h-magnesium oxide in #194, (10$\bar{1}$0) facet, 18.1 Å slab
functional: HSE06@PBE
valence band maximum below the vacuum level: 6.53 eV
experimental value: MgO (Fm-3m): ionisation energy 6.7 eV (MIES)

PbSi$_3$C$_2$Ge$_2$ in #6
functional: PET-MAD-S 1.6 (machine-learned potential)
remark: doubtful: it relaxed to a cell whose proportions differ from the given one's by over 8%
enthalpy of formation: 0.39 eV atom⁻¹

ordered Al$_{0.5}$In$_{0.5}$N in #115
functional: DFT (PBEsol)
shear modulus (VRH average): 78.41 GPa
isotropic Young's modulus in the Voigt–Reuss–Hill (VRH) scheme: 203.6 GPa
formation energy referenced to the F$\bar{4}$3m phases of InN and AlN: 49.48 meV per atom
ν$_{VRH}$: 0.298
longitudinal wave velocity of the polycrystalline aggregate: 7.027 km s⁻¹
aggregate shear-wave velocity V$_S$: 3.770 km s⁻¹

Cd$_2$AgCCl in #6, neutral chlorine vacancy, 30-site supercell, all Δμ = 0 relative to the elemental phases
functional: DFT (PBE)
energy of formation: 1.94 eV

TiTaO4 in I41md
functional: r²SCAN+rVV10
volume per atom: 11.2 Å^3/atom

B$_3$AlP$_4$ in #115, neutral phosphorus vacancy (next to 2 B), 32-site supercell, all Δμ = 0 relative to the elemental phases
functional: MS2
remark: doubtful: it includes the strain energy of another functional's geometry
energy of formation: 3.09 eV

fcc magnesium, neutral hydrogen interstitial defect, 36-site supercell, all Δμ = 0 relative to the elemental phases
functional: DFT (PBEsol)
energy of formation: -0.01 eV

ordered WGe$_{0.5}$Si$_{1.5}$ in #38
functional: DFT-LDA
remark: doubtful: it includes the strain energy of another functional's geometry
enthalpy of formation: -0.31 eV atom⁻¹